Calculated properties

Q: What does TASK give for missing O atom near the interface of amorphous Y$_{2}$O$_{3}$ with amorphous SiO$_{2}$ (3.0 Å deep in the a-SiO$_{2}$ layer measured from interface 1, bonded to 2 Si) (remark: one site in one model; a nearby site is lower; a lower state of another sort isn't counted; includes a wider rearrangement of the stack; not converged with the cell's size; the same calculation in HSE06 missed its lab check)?
A: The (+2/0) charge transition level above the VBM of amorphous Y$_{2}$O$_{3}$ is 1.54 eV.